At the r2SCAN+rVV10 level, the ligand transfer F* + Si(CH3)3(NMe2) → NMe2* + SiF(CH3)3, which hands NMe2 to a top Hf atom (originally bonded to 6 F) on HfF4(100) surface (lateral cell area of 1.52 nm²) shows a transition-state Bader charge of the reacting Hf atom of 2.86 e, a transition-state Bader charge of the reacting F atom of -0.83 e, a transition-state Bader charge of the reacting Si atom of 2.93 e and a transition-state Bader charge of the reacting N atom of -1.26 e.

At the r2SCAN+rVV10 level, the reaction AlMe2Cl → AlMeCl* + Me* (dissociative adsorption) on bare m-HfO2(-111) (periodic cell with a 1.31 nm² cross section) (remark: other bonds change too; charges from the smooth valence density) shows a transition-state Bader charge of the reacting hafnium atom of 2.61 e, a transition-state Bader charge of the reacting oxygen atom of -1.43 e, a transition-state Bader charge of the reacting aluminum atom of 2.38 e and a transition-state Bader charge of the reacting carbon atom of -0.55 e.